With HSE06, we obtain for LiTb₂FeO₆ (R-3) (remark: 4f levels left out) a calculated min. direct gap of 2.63 eV.
With HSE06, we obtain for RuNb₃(PO₄)₆ (R3) a calculated min. direct gap of 2.15 eV.
With HSE06, we obtain for Ba₅O₄(OH)₂ (P-3m1) a calculated min. direct gap of 3.66 eV and a calculated band gap including spin-orbit coupling of 3.63 eV.
With HSE06, we obtain for LiHfON (P4/mmm) a calculated min. direct gap of 0.75 eV, a calculated band gap including spin-orbit coupling of 0.63 eV and a calculated SOC-corrected minimum direct gap of 0.63 eV.
With r2SCAN+U, we obtain for MgRhPuO₆ (P-31c) a calculated min. direct gap of 0.99 eV and a calculated band gap including spin-orbit coupling of 0.84 eV.
With r2SCAN+rVV10, we obtain for Na₂PbHgCl₆ (R3) a calculated min. direct gap of 3.10 eV and a calculated band gap including spin-orbit coupling of 2.64 eV.
Calculations on SrCu₂TiS₄ (I222) with r²SCAN yield a calculated min. direct gap of 0.52 eV.
Calculations on Y₂SnSe₄ (Cmcm) with r2SCAN+rVV10 yield a calculated min. direct gap of 1.66 eV and a calculated band gap including spin-orbit coupling of 1.15 eV.
Calculations on BaMo₂(P₂O₇)₂ (C2/c) with HSE06 yield a calculated min. direct gap of 3.90 eV.
Calculations on AcAgCl4 (C2/m) with r2SCAN+rVV10 yield a calculated min. direct gap of 3.15 eV and a calculated band gap including spin-orbit coupling of 3.05 eV.
Calculations on TlBS3 (Cc) with HSE06 yield a calculated min. direct gap of 3.00 eV, a calculated band gap including spin-orbit coupling of 2.42 eV and a calculated SOC-corrected minimum direct gap of 2.85 eV.
Calculations on Rb₃TcF₈ (P6₃mc) with HSE06 yield a calculated min. direct gap of 3.92 eV.
With r²SCAN, we obtain for Sr6HoSc(BO3)6 (R-3) (remark: 4f levels left out) a calculated min. direct gap of 5.32 eV.
With HSE06, we obtain for K₆GaP₅ (Pmmn) a calculated min. direct gap of 0.73 eV and a calculated band gap including spin-orbit coupling of 0.73 eV.
Calculations on MgAu₂O₄ (I4₁/a) with HSE06 yield a calculated min. direct gap of 2.95 eV, a calculated band gap including spin-orbit coupling of 2.79 eV and a calculated SOC-corrected minimum direct gap of 2.79 eV.
Calculations on alpha-Ag₃VO₄ with HSE06 yield a calculated min. direct gap of 2.45 eV and a calculated band gap including spin-orbit coupling of 2.04 eV.